DFT results

## dissociative attachment process e + WFCl2 → F + WCl2⁻ in the gas phase
r2SCAN-D4//ωB97X-D3(BJ) results
remark: not checked against measurements; a ground state's spin is unsure
thermodynamic threshold energy at 0 K: 4.16 eV